With r²SCAN+rVV10, we obtain for Li/1T-HfS₂ monolayer with one upper-face S monovacancy (one Li atom, no substrate) (adsorption from the upper side, relaxed) (remark: this method missed its lab check) a height above the sheet's mid-plane of 2.44 Å.

Calculations on an isolated pair of neutral Al and P atoms (lowest electronic state found, relative to the separate atoms) with scalar-relativistic r²SCAN (remark: not checked against measurements) yield an interaction energy (1.5 Å apart) of 5.485 eV, an interaction energy (1.6 Å apart) of 2.539 eV, an interaction energy (1.8 Å apart) of -0.580 eV and an interaction energy (2 Å apart) of -2.081 eV.

With transition-state theory on rev-vdW-DF2//r²SCAN+rVV10, we obtain for bis(ethylcyclopentadienyl)ruthenium adsorbed on a full inhibitor layer of acetic acid (bound by AcOH + OH* → C2H3O2* + H2O; 5.4 per nm²), less one molecule per cell, on amorphous Al₂O₃ with 7.2 OH/nm² (lateral cell area: 1.11 nm²) (remark: not checked against measurements; one patch of a glass that a learned potential made; the reference layer relaxed to a lower form; the slab has a lower form; with estimated vibrations) a Arrhenius activation energy of molecular desorption (250 °C) of 0.68 eV, a log10 of the rate constant of molecular desorption in s⁻¹ (150 °C) of 10.1, a log10 of the rate constant of molecular desorption in s⁻¹ (250 °C) of 11.7 and a log10 of the rate constant of molecular desorption in s⁻¹ (350 °C) of 12.7.

Calculations on an O atom (bonded to 1 Ga and 2 Zn; 3.72 Å from the defect) at an O vacancy holding one H (charge -1; as H on metal; the missing O was bonded to 3 In and 1 Ga; nearest metals Zn at 1.4 Å, In at 1.8 Å, In at 2.3 Å, Ga at 3.0 Å and Ga at 3.5 Å) in amorphous InGaZnO4 of low density (5.53 g/cm³) with HSE06 on r²SCAN geometries (remark: such values missed their lab check; a learned potential made the glass; metals trap two of the electrons, and in HSE06 such forms are almost never as stable as charge +1; includes a lasting rearrangement of the glass) yield a quadrupole coupling C_Q of ¹⁷O of 5.48 MHz.

Calculations on a freestanding 0.66-nm-thick (100)-oriented thin film of Nb (Im3̄m) (4 ML, T = 300 K, I ∥ [001]) with RPBE on rescaled r²SCAN geometries (remark: not checked against measurements; functionals differ widely on its moments) yield a ballistic conductance per width (Fermi level shifted by -0.2 eV) of 9.90 G₀/nm, a ballistic conductance per width (Fermi level shifted by -0.1 eV) of 9.35 G₀/nm, a ballistic conductance per width (Fermi level shifted by +0.1 eV) of 10.8 G₀/nm and a ballistic conductance per width (Fermi level shifted by +0.2 eV) of 10.8 G₀/nm.

With transition-state theory on optB88-vdW//r²SCAN+rVV10, we obtain for (cyclopentadienyl)tris(dimethylamido)hafnium adsorbed on a full inhibitor layer of 1,3-dimethylimidazol-2-ylidene (bound by IMe → C5H7N2* + ½ H2; 3.4 per nm²), less one molecule per cell, on Cu(111) (clean surface) (lateral cell area: 1.48 nm²) (remark: not checked against measurements; with estimated vibrations) a Arrhenius activation energy of molecular desorption (250 °C) of 1.01 eV, a log10 of the rate constant of molecular desorption in s⁻¹ (150 °C) of 7.1, a log10 of the rate constant of molecular desorption in s⁻¹ (250 °C) of 9.4 and a log10 of the rate constant of molecular desorption in s⁻¹ (350 °C) of 11.0.

With B2GP-PLYP-D3(BJ)//ωB97X-D3(BJ), we obtain for gaseous SiH3(hmds) (name: (bis(trimethylsilyl)amino)silane) (remark: not checked against measurements) a vertical ionization energy of 8.88 eV and an adiabatic ionization energy of 8.34 eV.

With PBE0-D3(BJ)//ωB97X-D3(BJ), we obtain for the gas-phase dissociation SiMe2(NHMe) → SiMe2 + NHMe (remark: not checked against measurements) a bond dissociation energy at 0 K of 3.23 eV.

With transition-state theory on rev-vdW-DF2//r²SCAN+rVV10, we obtain for the reaction [C5H13O2Si]* + Mo(PhEt)2 → [C5H13O2Si]Mo(PhEt)* + PhEt (Mo(PhEt)2 = bis(ethylbenzene)molybdenum) at a full inhibitor layer of trimethoxy(propyl)silane (bound by Si(nPr)(OMe)3 → SiC5H13O2* + CH2O* + ½ H2; 2.0 per nm²) on Mo(110) (clean surface) (supercell area 1.54 nm², p_gas = 10 Pa) (remark: not checked against measurements; from a constrained structure, not a true saddle; with estimated vibrations) a log10 of the net rate per site in s⁻¹, ignoring competing reactions (150 °C) of -12.6, a log10 of the net rate per site in s⁻¹, ignoring competing reactions (250 °C) of -10.6 and a log10 of the net rate per site in s⁻¹, ignoring competing reactions (350 °C) of -9.2.

With r²SCAN molecular dynamics, we obtain for the N primary knock-on atom (PKA) in Si₃N₄ (β-Si3N4 structure, on a threefold axis, bonded to 3 Si, 182-atom cell at 0 K, kicked along [-0.73 0.22 0.51 1], 40° from pointing at a bonded neighbour, on a line that passes 0.4 Å from the Si atom 4.3 Å ahead, one trajectory after a recoil of 15.7 eV) a number of vacant N sites left of 0.00, a number of vacant Si sites left of 0.00, a number of atoms left out of place (interstitial, shifted or on another element's site) of 2, a number of atoms that took a like atom's site of 0.00 and a final distance of the struck atom from its site of 1.4 Å.

Calculations on the (C_O + N_O) complex in beta-Ga₂O₃ (C2/m) (charge +1, on the O site with 3 Ga at 1.84 to 1.94 Å, atom: Ga with 3 O at 1.82 to 1.88 Å and 1 C at 1.96 Å, 2.0 Å from the defect) with r²SCAN ΔSCF (remark: such values missed their lab check, which had only other elements) yield a core-level Ga 2p binding-energy shift (relative to the same site in the perfect crystal) of -0.13 eV, a core-level Ga 2p binding-energy shift (relative to the mean over Ga's sites in the perfect crystal) of -0.09 eV, an initial-state part of the Ga 2p shift (relative to the same site in the perfect crystal) of 0.21 eV and a final-state (screening) part of the Ga 2p shift (relative to the same site in the perfect crystal) of -0.34 eV.

With rev-vdW-DF2, we obtain for the decomposition of adsorbed CH₃CHCH₂ to adsorbed CH₃CHCH and adsorbed H on the silicon-terminated (101̄1) face of hexagonal MoSi₂ a C-H distance in the transition state (breaking bond) of 1.61 Å, a magnitude of the transition state's imaginary frequency (rigid slab) of 1038 cm-1, a net Bader charge on the adsorbate in the transition state of -1.48 e and a zero-point correction to the forward barrier of -0.16 eV.